DFT results

Cs3BiO3 (#198)
functional: HSE06 hybrid DFT
high-frequency relative permittivity: 3.26
real part of the refractive index: 1.80
Δn: 0.000
reflectivity below the band gap: 0.082
clamped-ion polarisability: 19.5 Å³ per formula unit

RbC2N7O6 (P-1)
functional: HSE06 hybrid DFT
high-frequency relative permittivity: 2.37
real part of the refractive index: 1.54
Δn: 0.093
reflectivity below the band gap: 0.045
clamped-ion polarisability: 16.3 Å³ per formula unit

Ca3Co(SeO3)4 (I41/a)
functional: r2SCAN+U and HSE06
high-frequency relative permittivity: 2.80
ε0 − ε∞: 4.89
real part of the refractive index: 1.67
Δn: 0.035
reflectivity below the band gap: 0.064
clamped-ion polarisability: 29.1 Å³ per formula unit

Ba2NdBiO6 (#12)
functional: r2SCAN meta-GGA
high-frequency relative permittivity: 4.47
ε0 − ε∞: 19.0
real part of the refractive index: 2.11
Δn: 0.024
reflectivity below the band gap: 0.128
clamped-ion polarisability: 21.4 Å³ per formula unit

GaCrWO6 (#102)
functional: HSE06 hybrid DFT
high-frequency relative permittivity: 5.18
real part of the refractive index: 2.28
Δn: 0.125
reflectivity below the band gap: 0.152
clamped-ion polarisability: 13.0 Å³ per formula unit

Ba2CaWO6 (#12)
functional: r2SCAN meta-GGA
high-frequency relative permittivity: 4.17
ε0 − ε∞: 22.0
real part of the refractive index: 2.04
Δn: 0.008
reflectivity below the band gap: 0.117
clamped-ion polarisability: 18.2 Å³ per formula unit

α-FeF3
functional: r2SCAN+U and HSE06
high-frequency relative permittivity: 2.59
ε0 − ε∞: 5.72
real part of the refractive index: 1.61
Δn: 0.021
reflectivity below the band gap: 0.054
clamped-ion polarisability: 4.23 Å³ per formula unit
measured: refractive index 1.54 (rhombohedral, single crystal, at 525 nm)

AgBi2CuO2Se2 (#115)
functional: r2SCAN meta-GGA
remark: has imaginary modes
high-frequency relative permittivity: 11.8
real part of the refractive index: 3.44
Δn: 0.205
reflectivity below the band gap: 0.302
clamped-ion polarisability: 27.3 Å³ per formula unit
max. polar LO freq.: 491 cm⁻¹